At the r2SCAN+rVV10 level, cubic ScPt3(111) grown on cubic Xe(111) (remark: this method failed a lab check: work of separation) shows a W_sep of 0.293 J m⁻².
At the r2SCAN+rVV10 level, cubic BAs(110) grown on cubic TbN(100) shows a W_sep of 0.571 J m⁻², a shortest interfacial contact distance of 3.08 Å and an interface dipole of 0.943 eV.
At the r2SCAN+rVV10 level, Pa-3 RuSe2(100) on F-43m CdS(110), fit 2 shows a W_sep of 0.751 J m⁻², a shortest interfacial contact distance of 2.52 Å and an interface dipole of -0.315 eV.
According to r2SCAN+rVV10, cubic InP(110) grown on rhombohedral LaAlO3(11-20) has a W_sep of 0.901 J m⁻², a shortest interfacial contact distance of 2.15 Å and an interface dipole of 0.684 eV.
According to r2SCAN+rVV10, hexagonal MoS2(0001) grown on cubic HfO2(111) has a W_sep of 0.364 J m⁻², a shortest interfacial contact distance of 3.11 Å and an interface dipole of -0.0514 eV.
At the r2SCAN+rVV10 level, cubic Pt(111) grown on hexagonal Hf(0001) shows a W_sep of 6.08 J m⁻², a shortest interfacial contact distance of 2.53 Å and an interfacial contact potential of 1.26 eV.
According to r2SCAN+rVV10, cubic CaS(100) grown on tetragonal BaTe2(101) has a W_sep of 0.430 J m⁻², a shortest interfacial contact distance of 3.09 Å and an interface dipole of -0.0509 eV.
At the r2SCAN+rVV10 level, Fm-3m Al(110) on P-4m2 AlGaAs2(100) [zincblende (110)] (remark: this method failed a lab check: work of separation) shows a W_sep of 1.16 J m⁻².
At the r2SCAN+rVV10 level, the Cu(001)–C-terminated W2C(110) interface shows a W_sep of 2.87 J m⁻², an adhesion energy Wad (capped at twice the metal's surface energy) of 2.87 J m⁻², an equilibrium contact angle of 65.2 degrees and an interfacial distance of 1.83 Å.
At the r2SCAN+rVV10 level, orthorhombic MgSiN2(100) grown on hexagonal ZnO(10-10) shows a W_sep of 3.36 J m⁻², a shortest interfacial contact distance of 1.72 Å and an interface dipole of -0.0529 eV.
At the r2SCAN+rVV10 level, P63/mmc NiSb(10-10) on P63/mmc Mg(10-10) shows a W_sep of 1.85 J m⁻², a shortest interfacial contact distance of 2.70 Å and an interfacial contact potential of 1.18 eV.
At the r2SCAN+rVV10 level, P4/mmm CoPt(001) on Ibam Ti6Ge5(010), fit 2 shows a W_sep of 4.07 J m⁻², a shortest interfacial contact distance of 2.37 Å and an interfacial contact potential of 0.519 eV.